DFT results

At the GGA-PBEsol level, zinc metastannate (C2/m, No. 12) shows a m_e* of 0.25 m_e.
At the r²SCAN level, MgZn3S3Se (Pm) shows a m_e* of 0.20 m_e.
At the DFT-LDA level, Ca4SiI4 (P-43m, No. 215) shows a m_e* of 0.18 m_e.
According to PBE+D3(BJ), a 2D sheet of Hf2ZrTiS8 (P2/m, No. 10) (3-layer slab) (remark: doubtful) has a m_e* of 0.53 m_e.
According to PBE+D3(BJ), InGaS2 (P3m1, No. 156) has a m_e* of 0.16 m_e.
According to optB88-vdW, GeSb2S2Te2 (R3m) (remark: doubtful: the k-points may have missed a band edge, or a crossing of bands) has a m_e* of 0.16 m_e.
According to GGA-PBEsol, Sc2InGaAl2N6 (C2, No. 5) has a m_e* of 0.52 m_e.
According to DFT-LDA, PbGeBi2Te5 (P1, No. 1) (remark: doubtful: the gap is so narrow that the bands may be inverted) has a m_e* of 0.18 m_e.
According to r²SCAN, Ba2SrSnHf4O12 (I4/mmm, No. 139) has a m_e* of 0.95 m_e.
At the r²SCAN+rVV10 level, a sheet of AgBiOCl2 (Cmcm) (1 layer) shows a m_e* of 0.47 m_e.
At the PBE+D3 level, La4SeSO12 (C2, No. 5) shows a m_e* of 1.28 m_e.
At the GGA-PBE level, InGaAl2O6 (Cm, No. 8) shows a m_e* of 0.29 m_e.